Ir(CH2CHCH2)3 adsorbed on Ir(111) precovered with 5.0 CH3C per nm² (1.61 nm² cell) was studied in rev-vdW-DF2, where its shortest interfacial C–Ir bond, adsorbate C to surface Ir equals 2.15 angstrom, its length of the longest Ir-C bond within the adsorbed species equals 2.23 angstrom, its maximum C–C bond distance in the adsorbate equals 1.49 angstrom and its adsorbate C–H bond length equals 1.16 angstrom.